First-principles data

PBEsol at r2SCAN's lattice run on hexagonal La2O3 (P-3m1), Al on La's site next to Ge on La's site, charge -1, C1 but nearly Cs symmetry, local vibrational mode: the highest of 4, mainly a stretch of O-Al (remark: its lab check passed, but had no case like this) finished: harmonic wavenumber ν̃ = 689 cm⁻¹
PBEsol run on pristine Ru(0001), band of the antisymmetric Si-C stretch of CH3 bonded to Ru and Si (one mode per cell) at the reacting site after the step SiHMe3 → SiMe3* + H*, A_cell = 1.0 nm² (remark: such values missed their lab check in r2SCAN+rVV10; the product may have lower forms) finished: band position (harmonic approximation) = 603 cm⁻¹